According to SevenNet-0+D3(BJ) (machine-learned potential), BiSbS2I2 (Pmn21, #31) (+1.5% strain applied along the [100] axis) has a strain energy per atom of 0.788 meV per atom and a uniaxial stress (+ tensile, − compressive) of 0.575 GPa.

At the r2SCAN level, Ge2BiSbS5 (Cm, #8) (ε = -1.5% along [001], all other strain components zero) shows a strain energy per atom of 1.376 meV per atom and a uniaxial stress (+ tensile, − compressive) of -1.103 GPa.

At the PBEsol level, In2Ga2AlAs5 (R3m, #160) (+1% strain applied along the [11-20] axis) shows a strain energy per atom of 0.626 meV per atom and a uniaxial stress (+ tensile, − compressive) of 0.852 GPa.

At the SevenNet-0 (machine-learned potential) level, PbRu3O8 (Cmmm, #65) (-1% biaxial strain parallel to (001)) shows a strain energy per atom of 1.487 meV per atom and a ⟨σ∥⟩ (tension positive) of -2.046 GPa.